HISS run on VSn4Te10 in P-3m1, No. 164, -1% axial strain in the [11-20] direction finished: largest single-site spin moment (m_max) = 2.273 μ_B
EAM (force field) run on Ti6Co5Ni in Immm, No. 71 finished: lowest q = 0 optical phonon frequency ν_opt (minus sign if imaginary) = 25.85 cm⁻¹
MACE-MPA-0 (machine-learned potential) run on MgIr2Ga2 in P4/mbm, No. 127 finished: lowest q = 0 optical phonon frequency ν_opt (minus sign if imaginary) = 24.93 cm⁻¹
BEEF-vdW run on MgMnRu2 in R-3m, No. 166, under biaxial strain of +1.5% in the (0001) plane finished: near-Fermi-level density of states (DOS, window half-width ≈ 0.4 eV) = 1.094 states/eV per atom, largest single-site spin moment (m_max) = 2.512 μ_B